Computed values

Crystal & Symmetry & Case & Functional & Remark & Result \\
\hline
(11$\bar{2}$0)-oriented rhombohedral VPd$_{2}$Au surface & R3m & 4.1 Å thick & DFT (PBEsol) & - & work function φ 4.7 eV \\
monoclinic NbW$_{2}$S$_{4}$Te$_{2}$ & Cm & - & HSEsol & - & calculated band-gap energy 0.0 eV \\
triclinic ZnInGaSe$_{3}$Te & P1 & - & HSE06 hybrid DFT & - & calculated widest gap in the density of states around E$_{F}$ 1.946 eV; calculated E$_{gap}$ (HOMO-LUMO) 1.946 eV \\
Al3B2P4As & Cm & - & r2SCAN meta-GGA & - & a-axis lattice constant 12.20 Å; lattice parameter b 3.586 Å; cell parameter along the c axis 8.923 Å \\
(11$\bar{2}$0)-oriented rhombohedral PtAgBi$_{6}$ surface & R$\bar{3}$ & 7.0 Å thick & HSE06 hybrid DFT & - & DOS within ~0.2 eV of E$_{F}$ 0.315 states/eV per atom \\
cubic Pd$_{3}$Bi$_{2}$S$_{2}$ & I2$_{1}$3 & Sn substitutional on Bi (SnBi), substituted fraction x = 1/8 & BEEF-vdW & doubtful: it includes the strain energy of another functional's geometry & substitution energy -0.2 eV \\
(11$\bar{2}$0)-oriented rhombohedral CoPdNi$_{2}$ surface & R3m & 5.1 Å thick & HSE06 hybrid DFT & doubtful: the run may have ended in a false, metastable or unconverged electronic or spin state & DOS within ~0.2 eV of E$_{F}$ 0.173 states/eV per atom; near-E$_{F}$ spin polarization 14.56 %; maximum local spin moment 2.163 μB \\
(1 0 0)-oriented tetragonal BeZnSn$_{2}$As$_{4}$ surface & I$\bar{4}$ & 8.6 Å thick & HISS+SOC & - & calculated E$_{g}$^dir 1.466 eV \\
Zn3Se2Te & P63mc & (10-10) surface, 3.5 Å film & r2SCAN meta-GGA & - & calculated band-gap energy 2.3 eV \\
trigonal Hf$_{2}$S$_{3}$Se & P$\bar{3}$m1 & freestanding sheet, 1-layer slab & HSE06+D3 & - & E$_{vac}$ − E$_{VBM}$ 6.7 eV \\
monoclinic Zr$_{2}$Co$_{3}$Si$_{5}$ & C2/c & neutral Co on the Si site (CoSi) (site 2 of 3), pure-element reservoirs, 40-atom supercell & HSE06 hybrid DFT & doubtful: it includes the strain energy of another functional's geometry & defect formation energy 0.9 eV \\
(0 1 0)-oriented orthorhombic BaVS$_{3}$ surface & - & 22.8 Å thick & DFT (PBEsol) & - & DOS within ~0.2 eV of E$_{F}$ 0.606 states/eV per atom; near-E$_{F}$ spin polarization 72.54 %; maximum local spin moment 0.645 μB \\
Zn2GaPN4 & I-4 & (100) surface, 8.9 Å film & PET-MAD-S 1.6 (machine-learned potential) & - & γ$_{surf}$ 2.9 J m⁻² \\
(11$\bar{2}$0)-oriented trigonal CsScGeBr$_{6}$ surface & P312 & 10.5 Å thick & SG4 & doubtful: it includes the strain energy of another functional's geometry & γ$_{surf}$ 0.1 J m⁻² \\
Zr3CoBi & P21/m & - & HSE06 hybrid DFT & doubtful: it includes the strain energy of another functional's geometry & E$_{form}$ -0.3 eV atom⁻¹ \\
tetragonal Cu$_{2}$MoSe$_{4}$ & P$\bar{4}$2m & - & PBEsol+DMFT & - & largest paramagnetic-state d-shell local moment at long times 0.000 μB; largest unscreened (instantaneous) d-shell local moment 1.754 μB \\
InSnBi & F-43m & Tl substituting for In, 1 in 8 & HSE06 hybrid DFT & - & DOS within ~0.4 eV of E$_{F}$ 0.328 states/eV per atom \\
(1 1 0)-oriented monoclinic La$_{2}$Fe$_{2}$P$_{2}$N surface & C2/m & 6.9 Å thick & r2SCAN meta-GGA & - & mean nearest-neighbor separation 2.088 Å; slab thickness between the outermost nuclei 6.071 Å; minimum nearest-neighbour distance 1.724 Å \\
HfSc17Ge6N6 & Amm2 & - & HSE06 hybrid DFT & - & DOS within ~0.4 eV of E$_{F}$ 0.435 states/eV per atom \\
HfTaB4 & P6/mmm & (11-20) surface, 6.2 Å film & HSE12s+SOC & doubtful: it includes the strain energy of another functional's geometry & γ$_{surf}$ 3.2 J m⁻² \\
hexagonal V$_{4}$AuC$_{2}$S & P$\bar{6}$m2 & neutral S vacancy (Vac$_\text{S}$), periodic cell with 32 atoms & r2SCAN meta-GGA & - & mean outward displacement of first-shell atoms from the defect site 0.041 Å; largest displacement of a host atom 0.046 Å \\
tetragonal Hf$_{2}$IrRhAs$_{2}$ & P$\bar{4}$m2 & - & r2SCAN meta-GGA & - & ρ$_{calc}$ 11.95 g/cm³; mean nearest-neighbor separation 2.620 Å; mean Rh–neighbor distance (8 nearest neighbors) 2.619 Å; mean Ir–neighbor distance (8 nearest neighbors) 2.631 Å \\
(0 0 1)-oriented monoclinic RuRhTe$_{4}$ surface & P2$_{1}$/c & 12.8 Å thick & DFT (PBEsol) & - & DOS within ~0.2 eV of E$_{F}$ 0.465 states/eV per atom \\
VTaO4 & P21/c & (010) surface, 4.7 Å film & r2SCAN meta-GGA & - & γ$_{surf}$ 1.2 J m⁻² \\